Calculated properties

r²SCAN+rVV10 predicts that trigonal NaPuSnBr6 (P-31c) has a cell volume per atom of 33 A^3/atom.
DFT-r2SCAN predicts that tetragonal VPd15Zn4 (P4/mmm) has a heat of formation of -0.3 eV per atom.
r²SCAN+U+rVV10 gives monoclinic Ag2CuCl6 (P21/c) an average Ag Bader charge of 0.83 e, an average Cu Bader charge of 1.00 e and an average Cl Bader charge of -0.44 e.
DFT-r2SCAN predicts that monoclinic LaPtH5 (C2/c) has a R at λ = 450 nm of 22 %, a R at λ = 550 nm of 26 %, a R at λ = 633 nm of 27 % and a R at λ = 650 nm of 27 %.
DFT-r2SCAN gives orthorhombic ordered YGa0.75Al0.25 (Pmm2) a rigidity modulus of 46.5 GPa, a Young's modulus (Y) of 114 GPa, a Poisson's ratio (μ) of 0.23, a theoretical density of 5.06 g/cm^3, a bulk modulus B of 70.1 GPa and an elastic anisotropy index Aᵁ of 0.47.
DFT-r2SCAN gives orthorhombic Pd5Ga3 (Pbam) an absorptive part of the interband relative permittivity at 3 eV of 10 and an absorptive part of the interband relative permittivity at 5 eV of 7.2.
DFT-HSE06 gives orthorhombic SrCrU2N5 (Immm) a calculated bandgap energy of 1.4 eV.
DFT-r2SCAN predicts that hexagonal EuYbSn (P63/mmc) has a CIE 1976 lightness of 75, a CIELAB a* of -3, a b* coordinate in CIELAB colour space of 3 and a C* of 4.